Calculated properties

Calculations on the band of the bend of OH bonded to Si (mixed with the Si-O stretch of OH bonded to Si; motion of the slab's own bonds; one mode per cell) at the reacting site before the step O-H* + Si(nPr)Cl3 → O-SiCl3* + C3H8 on SiO2(101) (α-cristobalite, 4.9 single silanols/nm²) (supercell cross-section 1.6 nm²) with rev-vdW-DF2 (remark: such values missed their lab check in r2SCAN+rVV10) yield a harmonic wavenumber of 976 cm-1.